Simulation summary

Formula & Symmetry & System & Method & Remark & Conduction-band effective mass [mₑ] \\
\hline
LuAlGa2O6 & Cm & - & mBJ & - & 0.44 \\
Ge2N4Si & Imma & -1% equibiaxial strain in (001) & DFT-PBE & - & 0.40 \\
Al2N4ScY & Pmm2 & -3% equibiaxial strain in (001) & LAK & doubtful & 0.37 \\
Br5Cl3Zr2 & P1 & -2.4% equibiaxial strain in (010) & DFT (LDA) & - & 2.20 \\
Sr2Cl2BrI & R3m & +3.6% biaxial strain in the (0001) plane & GLLB-SC & - & 0.38 \\
BiGaO3 & I4/mcm & using the BiAlO3 cell parameters & mBJ & - & 0.30 \\
HfO8Ti3 & C2/m & - & GFN1-xTB (tight binding) & doubtful & 1.30 \\
Mg2SeTe3Zn2 & Pm & +2% equibiaxial strain in (001) & PBE+D3 & - & 0.11 \\
LaNb2O8Y & C2 & sheared by +4.5% between the [100] and [010] axes & DFT-PBEsol & - & 1.29 \\
Al2O6SrZr & P4/mmm & under 4 GPa pressure & r2SCAN+D3(BJ) & - & 0.63 \\
ferroelectric LiO3Ta & - & - & DFT-PBEsol & - & 1.00 \\
Sr2LaNbO6 & Pmm2 & - & DFT-PBEsol & - & 0.55 \\
InScSe2 & I4/mcm & - & DFT (LDA) & doubtful: the gap is so narrow that the bands may be inverted & 0.40 \\
AlIn2N4Sc & Cm & +2% [100] uniaxial strain & AM05 & - & 0.19 \\
Ge3S4Sn & Pm & - & DFT (LDA) & doubtful & 0.24 \\
SnGeS2 & Pm & - & DFT-r2SCAN & - & 0.20 \\
ScCu2GaO4 & P-3m1 & - & mBJ & - & 0.58 \\
AlGaIn2O6 & R3 & - & DFT-PBE & - & 0.22 \\
Ba2O6SnTi & P4/mmm & - & SCAN & - & 0.39 \\
GeS6SiSn & Cc & under 2 GPa pressure & DFT-PBE & - & 0.50 \\
CaO6SrZr2 & P4/mmm & - & DFT-PBEsol & - & 0.49 \\
Si11Sn & C2 & using the GeSi11 cell parameters & GFN1-xTB (tight binding) & doubtful: the gap is so narrow that the bands may be inverted & 0.34 \\
PbMgS2 & R3m & - & optB88-vdW & - & 0.55 \\
HfPtS2Se2 & - & sheet & DFT-PBEsol & - & 0.42 \\